Computed values

* clean W(110), reaction [C4H9S]* + ZrCp(NMe2)3 → NMe2* + [C4H9S]Zr(C5H5)(NMe2)2 (ZrCp(NMe2)3 = (cyclopentadienyl)tris(dimethylamido)zirconium) at a full inhibitor layer of butanethiol (bound by BuSH → C4H9S* + ½ H2; 6.1 per nm²), less one molecule per cell,, 1.48 nm² cell, gas at 10 Pa: transition-state theory on r2SCAN+rVV10 (remark: not checked against measurements; from a constrained structure, not a true saddle; the reference layer relaxed to a lower form; with estimated vibrations) log10 of the prefactor of the reaction from the adsorbed state in s⁻¹ (250 °C) 8.0, log10 of the rate constant of the reaction from the adsorbed state in s⁻¹ (250 °C) -51.3
* non-crystalline HfO₂ with 6.7 surface OH groups per square nanometer, reaction O-H* + ZnEt2 → O-ZnEt* + C2H6 (ZnEt2 = diethylzinc) at a full inhibitor layer of butanethiol (bound by BuSH + OH* → C4H9S* + H2O; 3.3 per nm²), less one molecule per cell,, 1.19 nm² cell: HSE06-D3(BJ)//r2SCAN+rVV10 (remark: not checked against measurements; one patch of a glass that a learned potential made) transition-state energy (relative to the separated reactants) -0.18 eV, activation barrier (from the adsorbed state) 0.60 eV, shift of the transition-state energy by the inhibitor (inhibited less uninhibited surface, each at its best site) 0.27 eV, reaction energy (from the separated reactants to the adsorbed products) -2.09 eV, reaction energy (from the separated reactants to the separated products) -1.67 eV
* clean Cu(111), (1-ethyl-1,4-cyclohexadiene)(ethylbenzene)ruthenium adsorbed on a full inhibitor layer of acetic acid (bound by AcOH → C2H3O2* + ½ H2; 6.7 per nm²), less one molecule per cell,, 1.48 nm² cell: optB88-vdW//r2SCAN+rVV10 (remark: not checked against measurements) molecular adsorption energy (negative if bound) -0.87 eV
* O-precovered Ru(0001) (θ = 0.25 ML, hcp hollows, 2×2 structure), MoO2Cl2 adsorbed on a full inhibitor layer of aniline (bound by aniline → C6H6N* + ½ H2; 4.0 per nm²), less one molecule per cell,, 1.76 nm² cell: transition-state theory on r2SCAN+rVV10 (remark: not checked against measurements; with estimated vibrations) Arrhenius activation energy of molecular desorption (400 °C) 1.96 eV, log10 of the prefactor of molecular desorption in s⁻¹ (400 °C) 17.2, log10 of the rate constant of molecular desorption in s⁻¹ (250 °C) -1.7, log10 of the rate constant of molecular desorption in s⁻¹ (400 °C) 2.5, log10 of the rate constant of molecular desorption in s⁻¹ (550 °C) 5.2
* β-Si3N4(0001) with 6.0 Cl and 6.0 NH per nm², reaction Cl* + MoF6 → F* + MoF5Cl, 1.50 nm² cell: r2SCAN+rVV10 (remark: this method missed its lab check on barriers) activation barrier (from the adsorbed state) 1.69 eV, transition-state energy (relative to the separated reactants) 1.44 eV
* bare TiN(100), reaction RuCpEt(CO)2 → Ru(C5H5)Et(CO)* + CO* (RuCpEt(CO)2 = dicarbonyl(cyclopentadienyl)(ethyl)ruthenium) at a full inhibitor layer of aniline (bound by aniline → C6H6N* + ½ H2; 4.5 per nm²), 1.78 nm² cell: optB88-vdW//r2SCAN+rVV10 (remark: not checked against measurements; from a constrained structure, not a true saddle) transition-state energy (relative to the separated reactants) 3.27 eV, activation barrier (from the adsorbed state) 3.87 eV, shift of the transition-state energy by the inhibitor (inhibited less uninhibited surface, each at its best site) 3.76 eV
* clean Mo(110), full inhibitor layer of benzenethiol (bound by PhSH → C6H5S* + ½ H2), 1.54 nm² cell, 2.0 molecules per nm²: r2SCAN+rVV10 work function 3.71 eV
* non-crystalline SiO₂ with 4.1 surface OH groups per square nanometer, reaction C5H10F3OSi* + H* → C5H11F3OSi at a full inhibitor layer of (dimethylamino)dimethyl(3,3,3-trifluoropropyl)silane (bound by SiMe2(C2H4CF3)(NMe2) + H* → SiC5H10F3* + C2H7N; 2.1 per nm²), 1.45 nm² cell: transition-state theory on rev-vdW-DF2//r2SCAN+rVV10 (remark: r2SCAN+rVV10 missed its lab check on layers' densities and losses; one patch of a glass that a learned potential made; the reference surface relaxed to a lower form; the slab has a lower form) Arrhenius activation energy of desorption of the gaseous product (250 °C) 0.68 eV, log10 of the rate constant of desorption of the gaseous product in s⁻¹ (250 °C) 11.3
* Si(100)-(2×1), with one H on each dimer atom, carrying the product of Si-H* + MoO2Cl2 → Si-MoO2Cl* + HCl (with one of its O inserted into a bond of the surface), reaction MoOCl(μ-O)* + H2 → MoHCl(OH)(μ-O)*, 1.18 nm² cell, gas at 10 Pa: transition-state theory on optB88-vdW//r2SCAN+rVV10 (remark: not checked against measurements; a barrierless path may exist; a spin crossing wasn't calculated; its electronic state is in doubt; the path was followed in a higher electronic state; the precursor's own reaction is doubtful) Arrhenius activation energy of the reaction from the adsorbed state (250 °C) 1.18 eV, log10 of the rate constant of the reaction from the adsorbed state in s⁻¹ (250 °C) 1.8
* bare Pt(111), reaction C4H7O* + H2 → butanal + H* at a full inhibitor layer of butanal (bound by butanal → C4H7O* + ½ H2; 5.4 per nm²), 1.67 nm² cell, gas at 10 Pa: transition-state theory on r2SCAN+rVV10 (remark: this method missed its lab check on layers' densities and losses; a barrierless path may exist; a higher saddle may lie on the way; an unconfirmed saddle) log10 of the reaction probability per collision (250 °C) -7.2